Calculated properties

RhBa4O6 (I4/mmm) was studied in HSE06, where its theoretical Eg equals 0.0 eV.